First-principles data

According to DFT-PBEsol, a neutral Ga vacancy (next to 2 Bi and 2 P) in Ga3P2Bi in I-4m2 (30-atom cell) has a calculated occupied-unoccupied gap of 0.000 eV. At the DFT-PBE level, a neutral vacant In site (Va<sub>In</sub>) in wurtzite InAs in P6<sub>3</sub>mc (biaxially strained by -3% in the (0001) plane, cell of 36 atoms) shows a calculated occupied-unoccupied gap of 0.000 eV. At the WC level, a neutral vacant Cd site (Va<sub>Cd</sub>) in stannite-type Cu<sub>2</sub>CdSnTe<sub>4</sub> (32-atom supercell) shows a calculated occupied-unoccupied gap of 0.000 eV. At the r2SCAN+D3(BJ)-ATM level, Zr substituting for Hf (10-fold site) in a sheet of Hf2Te3S3 (under +1% of biaxial strain in its plane, 25% Zr) shows a calculated occupied-unoccupied gap of 0.000 eV. According to DFT-PBEsol, a substitutional Sb atom (Sb<sub>Ge</sub>) (site 1 of 2) in Ge in P4<sub>3</sub>2<sub>1</sub>2 (1 in every 24 substituted) has a calculated occupied-unoccupied gap of 0.000 eV. At the WC level, substitutional Mg on the Li site (Mg<sub>Li</sub>) (next to 6 Li, 3 P and 3 Sb) in Li<sub>3</sub>LaPSb in P3m1 (with 16.7% magnesium) shows a calculated occupied-unoccupied gap of 0.000 eV. At the DFT-HSE06 level, substitutional Bi on the Ge site (Bi<sub>Ge</sub>) in rutile GeO<sub>2</sub> (1 in every 8 substituted) shows a calculated occupied-unoccupied gap of 0.000 eV. At the DFT-r2SCAN level, substitutional Sb on the Mg site (Sb<sub>Mg</sub>) in chalcopyrite MgSnAs<sub>2</sub> (1 in every 8 substituted) shows a calculated occupied-unoccupied gap of 0.000 eV. According to r2SCAN0, a neutral vacant Si site (Va<sub>Si</sub>) in Zr<sub>3</sub>Si<sub>3</sub>N<sub>8</sub> in R3 (28-atom supercell) has a calculated occupied-unoccupied gap of 2.428 eV. According to PBE+D3, InSb<sub>3</sub>Se<sub>2</sub>Te<sub>4</sub> in P1 (remark: doubtful) has a calculated occupied-unoccupied gap of 0.086 eV. According to HSEsol, substitutional Sb on the Mg site (Sb<sub>Mg</sub>) (site 2 of 3) in Mg<sub>3</sub>Cd<sub>3</sub>SeTe<sub>5</sub> in P3m1 (1 in every 9 substituted) has a calculated occupied-unoccupied gap of 0.000 eV, a net spin magnetic moment per cell of 0.994 Bohr magnetons and a highest spin moment of any atom of 0.216 Bohr magnetons. According to PBEsol+D3(BJ), neutral Ge on the Zn site (Ge<sub>Zn</sub>) in Cu<sub>2</sub>ZnGeTe<sub>4</sub> in I-4 (biaxially strained by +0.8% in the (001) plane, cell of 40 atoms) (remark: doubtful: the moment doesn't fit the electron count, so bands are partly filled on this k-mesh) has a calculated occupied-unoccupied gap of 0.000 eV. According to optB86b-vdW, substitutional As on the S site (As<sub>S</sub>) (next to 3 Ti) in TiSnS<sub>4</sub> in P-3m1 (-1.2% (0001) epitaxial strain, dopant fraction 1/16) has a calculated occupied-unoccupied gap of 0.000 eV. According to HSEsol, a neutral vacant N site (Va<sub>N</sub>) (next to 4 In) in In<sub>3</sub>GaN<sub>3</sub>As in P3m1 (32-atom supercell) (remark: doubtful: the moment doesn't fit the electron count, so bands are partly filled on this k-mesh) has a calculated occupied-unoccupied gap of 0.000 eV, a net spin magnetic moment per cell of 0.511 Bohr magnetons and a highest spin moment of any atom of 0.088 Bohr magnetons. According to DFT-r2SCAN, substitutional As on the Se site (As<sub>Se</sub>) in MoSeTe in P-3m1 (1 in every 8 substituted) has a calculated occupied-unoccupied gap of 0.000 eV. According to DFT-HSE06, In<sub>2</sub>GaSbAs<sub>2</sub> in P3m1 has a calculated occupied-unoccupied gap of 0.000 eV. According to PBE0@PBE, a Cs dopant on a K site in cubic potassium hexafluorobismuthate(V) in No. 206 (1 in 4) has a calculated occupied-unoccupied gap of 5.800 eV. At the DFT (LDA) level, a neutral In-on-Ga antisite (site 1 of 4) in InGaN2 in P3m1 (48-atom cell) shows a calculated occupied-unoccupied gap of 0.052 eV. According to PBE0, Sn substituting for B (3-fold site) in α-BiB3O6 in C2 (1 in 12) has a calculated occupied-unoccupied gap of 2.652 eV, a net spin magnetic moment per cell of 1 Bohr magnetons and a highest spin moment of any atom of 0.086 Bohr magnetons. At the revPBE+D3(BJ) level, substitutional As on the S site (As<sub>S</sub>) (next to 1 Cd and 3 Hg) in ordered Cd<sub>0.5</sub>Hg<sub>0.5</sub>S<sub>0.5</sub>Te<sub>0.5</sub> in P3m1 (1 in every 8 substituted) shows a calculated occupied-unoccupied gap of 0.000 eV. At the PBE+D3 level, ordered InAs<sub>0.5</sub>Sb<sub>0.5</sub> in P3m1 shows a calculated occupied-unoccupied gap of 0.000 eV. According to DFT-HSE06, Ca2Sn in Pnma has a calculated occupied-unoccupied gap of 0.024 eV. At the DFT-PBEsol level, substitutional Ge on the As site (Ge<sub>As</sub>) (site 1 of 2) in ordered GaAs<sub>0.5</sub>Sb<sub>0.5</sub> in Pmm2 (1 in every 6 substituted) shows a calculated occupied-unoccupied gap of 0.000 eV. At the r2SCAN+rVV10 level, substitutional C on the N site (C<sub>N</sub>) (next to 2 Al and 4 Sc) in Sc<sub>2</sub>AlN<sub>3</sub> in P4/mmm (1 in every 24 substituted) shows a calculated occupied-unoccupied gap of 0.000 eV.